Relaxed structures from a DFT study of the reaction O-H* + B(OEt)3 → O-B(OEt)2* + EtOH (first ligand exchange) on hydroxylated α-Al2O3(0001), with 15.3 bridging OH per nm²

They can include metastable forms, forms that only their symmetry keeps from distorting, and reference structures, such as a clean host or a free molecule. Many lattices were held, and may come from another functional. Learned potentials proposed many of the starting structures, and made any amorphous part.

A slab (49 Al, 21 H and 84 O atoms), relaxed in r2SCAN+rVV10 with the first 35 atoms held:
154
Lattice="12.5758 0 0 -6.2879 10.891 0 0 0 25" pbc="T T F"
Al 0.001 0 6
Al 8.085 1.556 6
Al 3.594 3.112 6
Al -0.897 4.668 6
Al 7.187 6.224 6
Al 2.696 7.78 6
Al -1.796 9.335 6
O 11.002 0.59 6.137
O 1.299 1.069 6.137
O 3.871 1.453 6.137
O 6.511 2.146 6.137
O 9.383 2.625 6.137
O -0.621 3.009 6.137
O 2.019 3.702 6.137
O 4.892 4.181 6.137
O 7.464 4.565 6.137
O -2.472 5.258 6.137
O 0.401 5.737 6.137
O 2.972 6.121 6.137
O 5.612 6.814 6.137
O -4.091 7.293 6.137
O -1.519 7.677 6.137
O 1.121 8.369 6.137
O 3.994 8.848 6.137
O 6.565 9.233 6.137
O -3.37 9.925 6.137
O -0.498 10.404 6.137
O 2.074 10.788 6.137
Al 5.39 1.038 7.002
Al 0.899 2.594 7.002
Al 8.984 4.149 7.002
Al 4.492 5.705 7.002
Al 0.001 7.261 7.002
Al -4.49 8.817 7.002
Al 3.594 10.373 7.002
Al 2.697 0.519 7.279
Al 10.78 2.074 7.278
Al 6.289 3.631 7.279
Al 1.797 5.186 7.277
Al -2.694 6.743 7.278
Al 5.391 8.299 7.279
Al 0.897 9.856 7.279
O 4.276 0.068 8.279
O 6.787 0.56 8.275
O 9.6 0.932 8.276
O -0.214 1.621 8.279
O 2.296 2.117 8.276
O 5.107 2.491 8.276
O 7.87 3.179 8.279
O 10.381 3.67 8.274
O 0.615 4.044 8.278
O 3.376 4.737 8.281
O 5.888 5.227 8.277
O 8.701 5.599 8.277
O -1.113 6.289 8.277
O 1.397 6.782 8.279
O 4.206 7.155 8.278
O 6.972 7.845 8.279
O -3.09 8.337 8.277
O -0.284 8.709 8.278
O 2.478 9.403 8.277
O 4.992 9.894 8.274
O -4.771 10.266 8.276
Al -0.899 4.666 9.144
Al 7.188 6.221 9.149
Al 2.694 7.783 9.144
Al -6.283 10.886 9.147
Al 8.085 1.555 9.153
Al 3.596 3.111 9.15
Al -1.795 9.337 9.158
Al 5.389 1.041 9.61
Al 0.898 2.588 9.605
Al 8.976 4.147 9.606
Al 4.487 5.708 9.607
Al -0.003 7.265 9.604
Al -4.485 8.815 9.608
Al 3.591 10.377 9.604
O 8.363 0.13 10.453
O 11.193 0.471 10.46
O 1.119 0.959 10.461
O 3.869 1.685 10.458
O 6.696 2.042 10.46
O 9.199 2.519 10.463
O -0.625 3.224 10.456
O 2.2 3.593 10.462
O 4.698 4.082 10.465
O 7.459 4.791 10.459
O -2.29 5.138 10.463
O 0.205 5.631 10.466
O 2.962 6.352 10.467
O 5.796 6.702 10.463
O 8.301 7.185 10.465
O -1.515 7.886 10.468
O 1.303 8.264 10.468
O 3.814 8.743 10.451
O 6.569 9.453 10.456
O -3.177 9.802 10.464
O -0.686 10.298 10.457
Al 2.712 0.51 11.38
Al 10.78 2.054 11.381
Al 6.285 3.632 11.386
Al 1.786 5.189 11.367
Al -2.69 6.735 11.387
Al 5.397 8.296 11.379
Al 0.901 9.886 11.392
Al 12.567 0.013 11.714
Al 8.067 1.587 11.727
Al 3.562 3.143 11.721
Al -0.937 4.647 11.706
Al 7.167 6.243 11.716
Al 2.686 7.823 11.7
Al -1.788 9.339 11.734
O 0.622 4.224 12.549
O 6.919 0.478 12.572
H 4.841 0.582 12.642
O 9.609 1.086 12.555
O -0.415 1.531 12.62
O 2.447 2 12.607
H 0.346 2.137 12.636
O 5.102 2.677 12.565
O 7.66 3.11 12.624
O 10.526 3.525 12.603
H 8.407 3.733 12.645
O 3.144 4.68 12.617
O 6.036 5.119 12.602
H 3.904 5.291 12.64
O 8.708 5.765 12.564
O -1.337 6.152 12.642
O 1.497 6.727 12.611
O 4.206 7.322 12.563
O 6.765 7.764 12.621
O -2.913 8.206 12.613
H 7.515 8.386 12.641
O -0.247 9.005 12.63
O 2.29 9.338 12.6
O 5.151 9.773 12.6
H 3.033 9.965 12.633
O -4.756 10.426 12.558
O -2.215 10.875 12.606
H -0.503 6.638 12.651
H 0.183 8.183 12.884
H 7.146 0.114 13.431
H 2.855 1.706 13.426
H -1.656 3.242 13.433
H 6.423 4.833 13.434
H 1.89 6.428 13.438
H 5.548 9.488 13.428
H 9.774 1.317 13.469
H 5.282 2.909 13.477
H 0.815 4.401 13.47
H 8.869 6.038 13.468
H 4.369 7.603 13.464
H -2.52 7.954 13.453
H -4.579 10.675 13.466

A slab (49 Al, 1 B, 4 C, 30 H and 86 O atoms), relaxed in r2SCAN+rVV10 with the first 35 atoms held:
170
Lattice="12.5758 0 0 -6.2879 10.891 0 0 0 25" pbc="T T F"
Al 0.001 0 6
Al 8.085 1.556 6
Al 3.594 3.112 6
Al -0.897 4.668 6
Al 7.187 6.224 6
Al 2.696 7.78 6
Al -1.796 9.335 6
O 11.002 0.59 6.137
O 1.299 1.069 6.137
O 3.871 1.453 6.137
O 6.511 2.146 6.137
O 9.383 2.625 6.137
O -0.621 3.009 6.137
O 2.019 3.702 6.137
O 4.892 4.181 6.137
O 7.464 4.565 6.137
O -2.472 5.258 6.137
O 0.401 5.737 6.137
O 2.972 6.121 6.137
O 5.612 6.814 6.137
O -4.091 7.293 6.137
O -1.519 7.677 6.137
O 1.121 8.369 6.137
O 3.994 8.848 6.137
O 6.565 9.233 6.137
O -3.37 9.925 6.137
O -0.498 10.404 6.137
O 2.074 10.789 6.137
Al 5.391 1.038 7.002
Al 0.899 2.594 7.002
Al 8.984 4.149 7.002
Al 4.492 5.705 7.002
Al 0.001 7.261 7.002
Al -4.491 8.817 7.002
Al 3.594 10.373 7.002
Al 2.696 0.518 7.279
Al 10.78 2.074 7.28
Al 6.29 3.631 7.277
Al 1.798 5.187 7.278
Al -2.694 6.743 7.277
Al 5.389 8.299 7.28
Al 0.9 9.854 7.277
O 4.277 0.067 8.278
O 6.789 0.559 8.276
O 9.6 0.932 8.277
O -0.214 1.623 8.281
O 2.295 2.119 8.283
O 5.109 2.488 8.276
O 7.869 3.178 8.278
O 10.381 3.671 8.275
O 0.619 4.042 8.282
O 3.375 4.73 8.277
O 5.887 5.224 8.277
O 8.698 5.599 8.275
O -1.115 6.29 8.275
O 1.399 6.78 8.275
O 4.206 7.151 8.279
O 6.97 7.847 8.277
O -3.093 8.339 8.275
O -0.282 8.711 8.274
O 2.481 9.402 8.275
O 4.992 9.894 8.277
O -4.773 10.269 8.279
Al 3.6 3.111 9.14
Al -0.9 4.667 9.145
Al 7.185 6.223 9.146
Al -1.793 9.333 9.147
Al 8.089 1.553 9.151
Al 2.694 7.781 9.153
Al -6.287 10.89 9.155
Al 5.395 1.035 9.605
Al 0.895 2.595 9.612
Al 8.975 4.149 9.605
Al 4.488 5.706 9.608
Al 0.002 7.263 9.602
Al -4.495 8.819 9.606
Al 3.593 10.369 9.609
O 3.863 1.672 10.446
O 0.198 5.625 10.447
O 8.364 0.122 10.458
O 11.187 0.477 10.467
O 1.112 0.967 10.468
O 6.696 2.035 10.461
O 9.195 2.521 10.461
O -0.625 3.231 10.463
O 2.204 3.597 10.5
O 4.691 4.077 10.465
O 7.459 4.791 10.459
O -2.293 5.145 10.459
O 2.967 6.314 10.467
O 5.799 6.705 10.461
O 8.307 7.187 10.452
O -1.515 7.902 10.456
O 1.314 8.254 10.451
O 3.806 8.734 10.456
O 6.565 9.461 10.46
O -3.181 9.811 10.463
O -0.678 10.297 10.462
Al 2.694 0.508 11.376
Al 10.777 2.068 11.384
Al 6.287 3.635 11.39
Al 1.76 5.192 11.377
Al -2.689 6.745 11.376
Al 5.39 8.301 11.401
Al 0.917 9.841 11.379
Al 12.551 0.013 11.731
Al 8.057 1.582 11.72
Al 3.591 3.104 11.695
Al -0.939 4.683 11.709
Al 7.185 6.253 11.707
Al 2.704 7.774 11.725
Al -1.807 9.355 11.713
O 5.129 2.647 12.535
O 1.529 6.66 12.538
O 6.951 0.431 12.61
H 4.838 0.602 12.631
O 9.598 1.105 12.565
O -0.426 1.539 12.63
O 2.473 1.982 12.622
O 7.654 3.11 12.621
O -2.051 3.551 12.607
H 8.407 3.727 12.647
O 0.593 4.23 12.588
O 6.014 5.152 12.574
O 8.716 5.767 12.557
O -1.318 6.213 12.614
H 4.525 6.44 12.627
H -0.558 6.824 12.613
O 4.236 7.366 12.609
O 6.789 7.773 12.605
O -2.931 8.224 12.602
H 7.537 8.395 12.627
O -0.269 8.879 12.567
O 2.285 9.303 12.616
O 5.122 9.778 12.587
H 3.053 9.902 12.643
O -4.762 10.433 12.561
O -2.207 10.878 12.622
H 0.324 2.158 12.658
O 3.166 4.585 12.722
H 7.377 0.14 13.421
H 2.93 1.637 13.395
H 5.198 2.972 13.44
H -1.634 3.263 13.424
H -2.522 7.925 13.419
H 5.394 9.406 13.431
H 9.766 1.376 13.469
H 0.684 4.591 13.474
H 6.277 4.895 13.462
H 8.869 6.038 13.463
H 1.744 6.432 13.452
H -0.113 9.18 13.463
H -4.608 10.687 13.471
B 3.266 4.666 14.053
O 4.295 4.016 14.724
O 2.318 5.39 14.769
H 2.437 8.06 14.965
H 4.327 1.418 15.365
H 0.947 7.444 15.71
H 5.867 2.188 15.764
C 2.032 7.523 15.827
C 2.648 6.147 15.946
C 4.156 3.469 16.038
H 3.737 6.219 16.039
C 4.817 2.107 16.06
H 3.095 3.396 16.303
H 2.238 8.102 16.732
H 4.637 4.14 16.759
H 2.261 5.614 16.822
H 4.77 1.678 17.064

A slab (49 Al, 1 B, 4 C, 30 H and 86 O atoms), relaxed in r2SCAN+rVV10 with the first 35 atoms held:
170
Lattice="12.5758 0 0 -6.2879 10.891 0 0 0 25" pbc="T T F"
Al 0.001 0 6
Al 8.085 1.556 6
Al 3.594 3.112 6
Al -0.897 4.668 6
Al 7.187 6.224 6
Al 2.696 7.78 6
Al -1.796 9.335 6
O 11.002 0.59 6.137
O 1.299 1.069 6.137
O 3.871 1.453 6.137
O 6.511 2.146 6.137
O 9.383 2.625 6.137
O -0.621 3.009 6.137
O 2.019 3.702 6.137
O 4.892 4.181 6.137
O 7.464 4.565 6.137
O -2.472 5.258 6.137
O 0.401 5.737 6.137
O 2.972 6.121 6.137
O 5.612 6.814 6.137
O -4.091 7.293 6.137
O -1.519 7.677 6.137
O 1.121 8.369 6.137
O 3.994 8.848 6.137
O 6.565 9.233 6.137
O -3.37 9.925 6.137
O -0.498 10.404 6.137
O 2.074 10.789 6.137
Al 5.391 1.038 7.002
Al 0.899 2.594 7.002
Al 8.984 4.149 7.002
Al 4.492 5.705 7.002
Al 0.001 7.261 7.002
Al -4.491 8.817 7.002
Al 3.594 10.373 7.002
Al 2.696 0.518 7.279
Al 10.78 2.074 7.28
Al 6.29 3.631 7.277
Al 1.797 5.187 7.278
Al -2.694 6.743 7.277
Al 5.389 8.299 7.28
Al 0.9 9.854 7.278
O 4.277 0.067 8.278
O 6.789 0.559 8.276
O 9.6 0.932 8.277
O -0.214 1.622 8.281
O 2.296 2.119 8.282
O 5.109 2.488 8.276
O 7.869 3.178 8.278
O 10.381 3.671 8.275
O 0.619 4.042 8.281
O 3.375 4.73 8.277
O 5.887 5.225 8.277
O 8.698 5.599 8.275
O -1.115 6.29 8.274
O 1.399 6.78 8.275
O 4.206 7.152 8.279
O 6.97 7.847 8.277
O -3.093 8.34 8.275
O -0.282 8.711 8.274
O 2.481 9.402 8.275
O 4.992 9.894 8.277
O -4.773 10.269 8.279
Al 3.6 3.112 9.14
Al -0.899 4.667 9.144
Al 7.185 6.223 9.147
Al -1.793 9.333 9.147
Al 8.089 1.553 9.151
Al 2.694 7.78 9.154
Al -6.287 10.89 9.155
Al 5.395 1.036 9.605
Al 0.895 2.595 9.612
Al 8.976 4.149 9.605
Al 4.489 5.707 9.608
Al 0.002 7.264 9.602
Al -4.495 8.819 9.606
Al 3.593 10.369 9.609
O 3.864 1.672 10.446
O 0.198 5.624 10.446
O 8.364 0.123 10.458
O 11.188 0.477 10.466
O 1.112 0.968 10.468
O 6.697 2.035 10.461
O 9.196 2.521 10.461
O -0.625 3.231 10.462
O 2.204 3.597 10.499
O 4.691 4.077 10.465
O 7.459 4.792 10.459
O -2.293 5.145 10.459
O 2.968 6.315 10.466
O 5.799 6.705 10.461
O 8.307 7.187 10.452
O -1.515 7.902 10.457
O 1.314 8.254 10.451
O 3.806 8.735 10.456
O 6.566 9.461 10.46
O -3.181 9.811 10.463
O -0.678 10.298 10.461
Al 2.694 0.509 11.376
Al 10.777 2.068 11.384
Al 6.288 3.636 11.39
Al 1.761 5.192 11.377
Al -2.688 6.745 11.377
Al 5.391 8.301 11.403
Al 0.917 9.842 11.379
Al 12.552 0.013 11.731
Al 8.058 1.583 11.719
Al 3.592 3.104 11.694
Al -0.938 4.682 11.708
Al 7.185 6.254 11.708
Al 2.704 7.774 11.726
Al -1.806 9.356 11.713
O 5.13 2.648 12.534
O 1.529 6.661 12.537
O 6.952 0.432 12.61
H 4.839 0.603 12.629
O 9.599 1.105 12.565
O -0.426 1.54 12.629
O 2.474 1.983 12.622
O 7.656 3.111 12.62
O -2.051 3.551 12.606
H 8.41 3.727 12.647
O 0.593 4.229 12.587
O 6.015 5.152 12.575
O 8.716 5.768 12.558
O -1.317 6.213 12.614
H 4.524 6.441 12.63
H -0.557 6.823 12.613
O 4.236 7.367 12.611
O 6.791 7.774 12.604
O -2.929 8.224 12.604
H 7.538 8.396 12.627
O -0.269 8.881 12.568
O 2.285 9.304 12.616
O 5.123 9.778 12.587
H 3.053 9.903 12.643
O -4.761 10.434 12.561
O -2.206 10.879 12.622
H 0.324 2.159 12.659
O 3.167 4.586 12.719
H 7.383 0.141 13.419
H 2.93 1.638 13.397
H 5.196 2.972 13.439
H -1.635 3.263 13.423
H -2.514 7.925 13.419
H 5.396 9.411 13.432
H 9.767 1.377 13.468
H 0.684 4.591 13.473
H 6.28 4.894 13.461
H 8.869 6.041 13.463
H 1.742 6.432 13.452
H -0.119 9.192 13.462
H -4.605 10.686 13.471
B 3.262 4.662 14.051
O 4.286 4.006 14.722
O 2.317 5.389 14.767
H 2.429 8.059 14.979
H 4.433 1.413 15.348
H 0.942 7.43 15.72
H 5.915 2.257 15.814
C 2.027 7.514 15.838
C 2.649 6.14 15.947
C 4.133 3.446 16.029
H 3.737 6.217 16.035
C 4.86 2.12 16.067
H 3.067 3.32 16.256
H 2.23 8.087 16.746
H 4.555 4.136 16.77
H 2.269 5.601 16.822
H 4.796 1.679 17.065

A slab (49 Al, 1 B, 4 C, 30 H and 86 O atoms), relaxed in r2SCAN+rVV10 with the first 35 atoms held:
170
Lattice="12.5758 0 0 -6.2879 10.891 0 0 0 25" pbc="T T F"
Al 0.001 0 6
Al 8.085 1.556 6
Al 3.594 3.112 6
Al -0.897 4.668 6
Al 7.187 6.224 6
Al 2.696 7.78 6
Al -1.796 9.335 6
O 11.002 0.59 6.137
O 1.299 1.069 6.137
O 3.871 1.453 6.137
O 6.511 2.146 6.137
O 9.383 2.625 6.137
O -0.621 3.009 6.137
O 2.019 3.702 6.137
O 4.892 4.181 6.137
O 7.464 4.565 6.137
O -2.472 5.258 6.137
O 0.401 5.737 6.137
O 2.972 6.121 6.137
O 5.612 6.814 6.137
O -4.091 7.293 6.137
O -1.519 7.677 6.137
O 1.121 8.369 6.137
O 3.994 8.848 6.137
O 6.565 9.233 6.137
O -3.37 9.925 6.137
O -0.498 10.404 6.137
O 2.074 10.789 6.137
Al 5.391 1.038 7.002
Al 0.899 2.594 7.002
Al 8.984 4.149 7.002
Al 4.492 5.705 7.002
Al 0.001 7.261 7.002
Al -4.491 8.817 7.002
Al 3.594 10.373 7.002
Al 2.696 0.518 7.279
Al 10.78 2.074 7.28
Al 6.29 3.631 7.277
Al 1.797 5.187 7.277
Al -2.694 6.743 7.277
Al 5.389 8.299 7.28
Al 0.9 9.854 7.277
O 4.277 0.067 8.278
O 6.789 0.559 8.276
O 9.6 0.932 8.277
O -0.214 1.623 8.28
O 2.296 2.119 8.283
O 5.11 2.489 8.276
O 7.869 3.178 8.278
O 10.381 3.671 8.275
O 0.619 4.042 8.282
O 3.375 4.73 8.277
O 5.887 5.224 8.277
O 8.698 5.599 8.275
O -1.116 6.29 8.274
O 1.399 6.78 8.275
O 4.206 7.151 8.279
O 6.971 7.847 8.277
O -3.093 8.34 8.275
O -0.282 8.711 8.274
O 2.48 9.402 8.275
O 4.992 9.894 8.276
O -4.773 10.269 8.279
Al 3.6 3.112 9.14
Al -0.899 4.667 9.144
Al 7.185 6.223 9.147
Al -1.792 9.334 9.147
Al 8.089 1.553 9.152
Al 2.694 7.78 9.153
Al -6.287 10.889 9.155
Al 5.395 1.036 9.605
Al 0.896 2.595 9.612
Al 8.976 4.149 9.605
Al 4.488 5.708 9.607
Al 0.002 7.264 9.602
Al -4.493 8.819 9.606
Al 3.592 10.369 9.609
O 3.864 1.673 10.446
O 0.198 5.625 10.446
O 8.363 0.122 10.458
O 11.19 0.476 10.464
O 1.113 0.968 10.469
O 6.697 2.036 10.462
O 9.196 2.52 10.46
O -0.625 3.231 10.461
O 2.204 3.598 10.5
O 4.691 4.079 10.466
O 7.459 4.792 10.459
O -2.294 5.145 10.459
O 2.965 6.315 10.465
O 5.801 6.704 10.459
O 8.307 7.187 10.453
O -1.515 7.903 10.456
O 1.314 8.254 10.451
O 3.806 8.736 10.454
O 6.567 9.461 10.46
O -3.181 9.812 10.464
O -0.678 10.298 10.462
Al 2.694 0.511 11.376
Al 10.778 2.067 11.38
Al 6.289 3.636 11.389
Al 1.759 5.193 11.378
Al -2.688 6.746 11.376
Al 5.391 8.301 11.397
Al 0.918 9.841 11.38
Al 12.553 0.012 11.731
Al 8.059 1.582 11.721
Al 3.591 3.107 11.695
Al -0.94 4.682 11.709
Al 7.186 6.253 11.708
Al 2.704 7.775 11.724
Al -1.807 9.357 11.713
O 5.13 2.649 12.533
O 1.531 6.663 12.541
O 6.953 0.432 12.611
H 4.841 0.602 12.63
O 9.604 1.101 12.558
O -0.427 1.539 12.63
O 2.475 1.985 12.623
O 7.657 3.11 12.621
O 10.523 3.549 12.604
H 8.412 3.724 12.649
O 0.592 4.228 12.583
O 6.017 5.15 12.578
O 8.716 5.768 12.558
O -1.318 6.213 12.614
H 4.523 6.437 12.624
H -0.558 6.823 12.612
O 4.241 7.364 12.594
O 6.79 7.773 12.606
O -2.93 8.225 12.603
H 7.539 8.393 12.629
O -0.269 8.879 12.565
O 2.285 9.302 12.617
O 5.125 9.776 12.588
H 3.051 9.903 12.643
O -4.76 10.435 12.563
O -2.205 10.88 12.623
H 0.323 2.159 12.659
O 3.163 4.589 12.726
H 7.378 0.143 13.424
H 2.934 1.638 13.395
H 5.194 2.977 13.437
H -1.64 3.261 13.423
H -2.519 7.925 13.419
H 5.401 9.401 13.429
H 9.799 1.348 13.462
H 0.691 4.578 13.474
H 6.292 4.89 13.461
H 8.868 6.037 13.465
H 1.74 6.429 13.455
H -0.11 9.176 13.462
H -4.603 10.694 13.471
B 3.231 4.639 14.063
O 4.256 3.98 14.726
O 2.249 5.333 14.766
H 3.33 7.784 15.034
H 4.476 1.376 15.31
H 4.527 6.627 15.61
H 5.95 2.258 15.73
C 3.563 7.088 15.845
C 4.91 2.087 16.02
C 4.147 3.395 16.023
C 2.476 6.047 15.993
H 1.517 6.517 16.23
H 3.092 3.23 16.273
H 4.57 4.085 16.764
H 2.703 5.343 16.799
H 3.666 7.648 16.779
H 4.896 1.635 17.015

A slab (49 Al, 1 B, 4 C, 30 H and 86 O atoms), relaxed in r2SCAN+rVV10 with the first 35 atoms held:
170
Lattice="12.5758 0 0 -6.2879 10.891 0 0 0 25" pbc="T T F"
Al 0.001 0 6
Al 8.085 1.556 6
Al 3.594 3.112 6
Al -0.897 4.668 6
Al 7.187 6.224 6
Al 2.696 7.78 6
Al -1.796 9.335 6
O 11.002 0.59 6.137
O 1.299 1.069 6.137
O 3.871 1.453 6.137
O 6.511 2.146 6.137
O 9.383 2.625 6.137
O -0.621 3.009 6.137
O 2.019 3.702 6.137
O 4.892 4.181 6.137
O 7.464 4.565 6.137
O -2.472 5.258 6.137
O 0.401 5.737 6.137
O 2.972 6.121 6.137
O 5.612 6.814 6.137
O -4.091 7.293 6.137
O -1.519 7.677 6.137
O 1.121 8.369 6.137
O 3.994 8.848 6.137
O 6.565 9.233 6.137
O -3.37 9.925 6.137
O -0.498 10.404 6.137
O 2.074 10.788 6.137
Al 5.39 1.038 7.002
Al 0.899 2.594 7.002
Al 8.984 4.149 7.002
Al 4.492 5.705 7.002
Al 0.001 7.261 7.002
Al -4.49 8.817 7.002
Al 3.594 10.373 7.002
Al 2.695 0.518 7.28
Al 10.78 2.074 7.28
Al 6.29 3.631 7.277
Al 1.798 5.187 7.278
Al -2.694 6.743 7.277
Al 5.39 8.299 7.28
Al 0.9 9.854 7.277
O 4.277 0.067 8.278
O 6.788 0.559 8.276
O 9.6 0.932 8.277
O -0.214 1.623 8.281
O 2.296 2.119 8.284
O 5.109 2.488 8.276
O 7.869 3.178 8.279
O 10.381 3.67 8.275
O 0.619 4.042 8.282
O 3.375 4.73 8.278
O 5.887 5.224 8.277
O 8.698 5.599 8.275
O -1.115 6.29 8.275
O 1.399 6.78 8.275
O 4.206 7.151 8.278
O 6.971 7.847 8.278
O -3.093 8.34 8.275
O -0.282 8.711 8.274
O 2.481 9.402 8.275
O 4.992 9.895 8.277
O -4.773 10.269 8.279
Al 3.6 3.111 9.142
Al -0.899 4.667 9.144
Al 7.185 6.223 9.147
Al -1.793 9.333 9.147
Al 0.001 -0.001 9.156
Al 8.089 1.553 9.152
Al 2.694 7.78 9.151
Al 5.394 1.035 9.606
Al 0.896 2.595 9.613
Al 8.975 4.149 9.606
Al 4.488 5.706 9.607
Al 0.002 7.264 9.602
Al -4.494 8.819 9.606
Al 3.593 10.37 9.608
O 3.863 1.672 10.448
O 0.198 5.625 10.446
O 1.315 8.255 10.449
O 8.364 0.123 10.458
O 11.188 0.477 10.466
O 1.112 0.967 10.47
O 6.696 2.035 10.462
O 9.195 2.521 10.462
O -0.624 3.231 10.464
O 2.203 3.598 10.503
O 4.69 4.078 10.467
O 7.459 4.791 10.46
O -2.293 5.145 10.46
O 2.968 6.315 10.465
O 5.799 6.704 10.461
O 8.307 7.187 10.453
O -1.515 7.902 10.457
O 3.807 8.734 10.454
O 6.566 9.46 10.46
O -3.181 9.811 10.464
O -0.679 10.298 10.462
Al 2.694 0.509 11.379
Al 10.778 2.068 11.383
Al 6.287 3.635 11.39
Al 1.76 5.194 11.378
Al -2.688 6.745 11.377
Al 5.391 8.301 11.399
Al 0.917 9.842 11.378
Al 12.551 0.011 11.732
Al 8.058 1.583 11.721
Al 3.589 3.104 11.699
Al -0.939 4.682 11.709
Al 7.186 6.253 11.708
Al 2.704 7.774 11.72
Al -1.807 9.356 11.714
O 5.128 2.648 12.538
O 1.528 6.664 12.535
O 6.952 0.432 12.609
H 4.837 0.602 12.636
O 9.601 1.103 12.563
O -0.426 1.538 12.632
O 2.47 1.982 12.622
O 7.654 3.109 12.622
O 10.525 3.55 12.607
H 8.407 3.726 12.65
O 0.593 4.233 12.592
O 6.014 5.152 12.575
O 8.717 5.767 12.558
O -1.317 6.213 12.614
H 4.529 6.44 12.617
H -0.557 6.823 12.613
O 4.236 7.365 12.608
O 6.788 7.772 12.605
O -2.93 8.224 12.603
H 7.536 8.395 12.628
O -0.268 8.879 12.566
O 2.287 9.304 12.612
O 5.12 9.775 12.587
H 3.054 9.904 12.638
O -4.763 10.432 12.562
O -2.207 10.878 12.625
H 0.326 2.155 12.661
O 3.165 4.588 12.725
H 7.374 0.144 13.423
H 2.923 1.642 13.401
H 5.2 2.972 13.443
H -1.633 3.262 13.423
H 1.757 6.441 13.449
H -2.519 7.925 13.419
H 5.381 9.397 13.431
H 9.779 1.368 13.465
H 0.675 4.606 13.474
H 6.274 4.894 13.463
H 8.868 6.041 13.464
H -0.113 9.178 13.463
H -4.608 10.681 13.473
B 3.302 4.713 14.049
O 4.326 4.054 14.715
O 2.399 5.492 14.768
H 2.386 8.173 14.847
H 4.417 1.521 15.509
H 5.953 2.329 15.846
H 3.905 6.454 15.825
H 1.029 7.514 15.788
C 2.114 7.654 15.771
C 2.818 6.32 15.869
C 4.231 3.6 16.067
C 4.908 2.251 16.159
H 3.178 3.533 16.364
H 2.392 8.283 16.622
H 4.723 4.326 16.726
H 2.567 5.81 16.806
H 4.88 1.878 17.186
